Computed values

crystal  symmetry  method  reflectivity at 450 nm [%]  reflectivity at 550 nm [%]  reflectivity at 633 nm [%]  reflectivity at 650 nm [%]
Ba2RhGa7  P-4m2  r2SCAN  53  61  63  63
LiIn2PaTe4  P2/m  r2SCAN+rVV10  43  41  41  40
half-Heusler HoPtBi  -  r2SCAN  53  49  49  49
Sr3Rh2O7  I4/mmm  r2SCAN  24  27  25  23
TiNi3-type ThPd3  P63/mmc  r2SCAN  49  48  46  46
TlMn3S6  P-3m1  r2SCAN+rVV10  40  40  42  42
VRhGe  P4/nmm  r2SCAN  53  56  61  60
YAu7Al5  Imm2  r2SCAN  61  67  68  69
Hf4MoIn3  P4/mmm  r2SCAN  51  54  56  56
CaAuZn2Sn  I4mm  r2SCAN  57  55  55  53
La6RuIr2Br3  C2/m  r2SCAN+rVV10  35  31  36  36
Nb2VCo3  P63/mmc  r2SCAN  61  62  62  62